Calculated properties

Within r2SCAN, a neutral O vacancy (V_O) in La2IrO6 (P21/c, monoclinic) (O-rich conditions) is found to have a formation energy of 2.71 eV.
Within r2SCAN, KVO3 (Pbcm) is found to have a formation energy of -2.54 eV per atom. In the lab, it shows a formation enthalpy of -1170 kJ/mol (orthorhombic).
SrCa3Mn8O16 (Pmn21) was studied in r2SCAN+U, where its bulk modulus equals 136 GPa.
Within r2SCAN, the (0001) surface plane of Ta2Si3N6 (R-3m, rhombohedral) is found to have a surface energy of 0.05 J/m².
Within r2SCAN, from the Fermi surface, LaNi2Al3 (P6/mmm, hexagonal) is found to have a mean plasma frequency of 4.85 eV.
Within r2SCAN+rVV10, the (01-15) surface plane of Na2ScSbSe4 (R-3m, rhombohedral) is found to have a surface energy of 0.43 J/m².
Within r2SCAN, ThSiC2 (I-42d, tetragonal) is found to have a formation energy of -0.12 eV per atom.
Rb16PbTi15O40 (Cm, monoclinic) was studied in r2SCAN+U, where its volume equals 16.9 Å³ per atom.
Within HSE06, LiCa3Cu12O16 (Fm-3, cubic) is found to have a volume of 10.5 Å³ per atom.
The (10-10) surface plane of hexagonal manganese arsenide was studied in RPBE, where its adsorption energy of N by RPBE equals 0.77 eV.
The (001) surface plane of Y2Bi4O8Te (I4/mmm, tetragonal) was studied in r2SCAN+rVV10 (remark: may be polar), where its surface energy equals 0.79 J/m².
A15 Nb3Te was studied in r2SCAN, where its calculated band gap equals 0.00 eV. Experiment gives it a band gap of 0 eV (A15, a metal, no gap).